[r²SCAN+rVV10] Ag₂SnSiTe₄ (space group Fmm2), temperature: 300 K: third-order force as a percentage of the second-order force for classical thermal displacements = 24, percent 4-phonon contribution to τ⁻¹ of heat-carrying phonons = 24, percentage of lattice thermal conductivity from wave-like tunnelling = 23
[DFT (r2SCAN)] CsLuW₂O₈ (space group P2/c), temperature: 300 K: third-order force as a percentage of the second-order force for classical thermal displacements = 14, percent 4-phonon contribution to τ⁻¹ of heat-carrying phonons = 13, percentage of lattice thermal conductivity from wave-like tunnelling = 15
[DFT (r2SCAN)] MgCd₂O₃ (space group P3̄m1), temperature: 300 K: third-order force as a percentage of the second-order force for classical thermal displacements = 19, percent 4-phonon contribution to τ⁻¹ of heat-carrying phonons = 7, percentage of lattice thermal conductivity from wave-like tunnelling = 7
[DFT (r2SCAN)] Ba₂ZnIrO₆ (space group Fm3̄m), temperature: 600 K: third-order force as a percentage of the second-order force for classical thermal displacements = 26, percent 4-phonon contribution to τ⁻¹ of heat-carrying phonons = 19, percentage of lattice thermal conductivity from wave-like tunnelling = 18